Simulation summary

r2SCAN+rVV10 predicts that La2CaSb2 [I4/mmm] has a largest atomic magnetic moment of 0.07 Bohr magnetons, a saturation magnetisation μ_0M_s of 0.00 T, a spin polarization ratio at the Fermi energy (absolute value) of 0.00 % and a ferromagnetic stabilization energy relative to the lowest competing magnetic order of -11 meV per magnetic atom.
r2SCAN+U gives MnNi6O8 [Cmmm] a largest atomic magnetic moment of 2.71 Bohr magnetons, a saturation magnetisation μ_0M_s of 0.24 T and a ferromagnetic stabilization energy relative to the lowest competing magnetic order of -76 meV per magnetic atom.